Simulation summary

r2SCAN+rVV10 predicts that BCu₂GaS₄ [I-4] has a lattice thermal conductivity along a at 300 K by the Boltzmann equation in r2SCAN of 7.53 W/(m K), a lattice thermal conductivity along b at 300 K by the Boltzmann equation in r2SCAN of 7.53 W/(m K), a lattice thermal conductivity along c at 300 K by the Boltzmann equation in r2SCAN of 7.92 W/(m K), a free path beyond which half of the heat is carried at 300 K by the Boltzmann equation in r2SCAN of 130.2 nm, a mean lattice thermal conductivity with one isotope of each element at 300 K by the Boltzmann equation in r2SCAN of 7.74 W/(m K) and a share of the heat-carrying phonons' scattering that is by four-phonon collisions at 300 K by the Boltzmann equation in r2SCAN of 9.0 %. r2SCAN gives PuRuB4 [Cmmm] a shear modulus of 194 GPa and a Young's modulus of 454 GPa. r2SCAN predicts that CaZrV₂O₈ (calcium zirconium vanadium oxide) [I-4m2] has an energy of formation of -3.06 eV/atom. r2SCAN+U predicts that the (01-12) surface of pyrophanite (MnO₃Ti) [R-3] has a surface energy of 1.18 J/m2. r2SCAN+rVV10 gives Bi₁₀Te₃ (bismuth telluride) [R-3m] an energy of formation of -0.10 eV/atom. r2SCAN gives the intermetallic Cu₂Al (021) surface [Cmcm] a work function of 4.67 eV. r2SCAN+rVV10 gives the (171) surface of Hf₂CuSi₄ (hafnium copper silicide) [Cmcm] a work function of 4.51 eV. r2SCAN+rVV10 gives Pr4Te3Se [Pm-3m] a density of 6.78 g/cm³, an energy above competing phases of 46 meV/atom and a states at Fermi level of 0.53 per eV per atom. r2SCAN predicts that the CGe₃V₅ (21-32) surface [P6₃/mcm] has a surface energy of 2.01 J/m2. anisotropic Eliashberg theory in PBEsol predicts that In₄S₃Sb [I4/mmm] has a superconducting temperature by anisotropic Eliashberg theory of 7.8 K. AMSET without the carriers' screening of phonons (r2SCAN's bands fitted to HSE06's, with spin-orbit coupling) gives Bi₃O₁₂SbW₂ [P1] a share of polar phonons in the pure crystal's scattering of electrons at 900 K of 92 %, a ratio of the best axis's peak power factor with electrons at 900 K by AMSET to the worst axis's at that doping of 78.5, a peak power factor with electrons at 900 K by AMSET along the best axis of 4.9 μW/(cm K²), a conductivity with 10¹⁹ electrons per cm³ at 900 K by AMSET of 2 S/cm and a mobility with 10¹⁹ electrons per cm³ at 900 K by AMSET of 1 cm²/(V s). r2SCAN's bands fitted to HSE06's (with spin-orbit coupling) gives MgCdO2 [R-3m] a band gap of the bands used, in HSE06 with spin-orbit coupling of 2.95 eV. r2SCAN predicts that LiTi₃O₆ (lithium titanium oxide) [C2/m] has an energy of formation of -3.16 eV/atom. HSE06 gives CaGd₄N₄O [I4/m] a calculated least direct gap of 1.13 eV. r2SCAN predicts that LiS₃SbSr [P2₁/c] has a shear modulus of 17 GPa and a Young's modulus of 42 GPa. r2SCAN gives As₂Sc₃Te [C2/m] a shear modulus of 55 GPa and a Young's modulus of 135 GPa. HSE06 predicts that Zn₃Ga₂Se₆ (zinc gallium selenide) [R3] has a calculated band gap of 2.21 eV. r2SCAN gives intermetallic Sc₂ZrCo [Pnma] an energy of formation of -0.13 eV/atom. r2SCAN gives intermetallic LiSrCd₄ [P6/mmm] a net moment of 0.00 μB/atom. r2SCAN gives intermetallic Ca₅Pt₃ [I4/mcm] a highest vibration at Γ, without the longitudinal shift of 311 cm⁻¹, a lowest optical vibration of 13 cm⁻¹ and a frequency of Ca in step with its own copies of 171.7 cm⁻¹. DD-RSH-CAM with spin-orbit coupling gives Ti3GeO8 [P2/m] a calculated excess of the least direct gap over the band gap by DD-RSH-CAM of 0.00 eV. r2SCAN+U predicts that double perovskite Ca₂CoO₆Re has a density of 6.06 g/cm³ and an energy above competing phases of -12 meV/atom. r2SCAN predicts that SrB2S4 [P21/c] has a net moment of 0.00 μB/atom. r2SCAN predicts that intermetallic BaCaMg [I4/mmm] (remark: the magnetic order is undecided) has a net moment of 0.17 μB/atom.